Simulation summary

monoclinic Mg$_{3}$SeS$_{2}$ (Cc, No. 9) by HSE06 => calculated direct band gap 4.07 eV, crystallographic density D$_{x}$ 2.51 g/cm³, decomposition energy (negative if stable) 21 meV/atom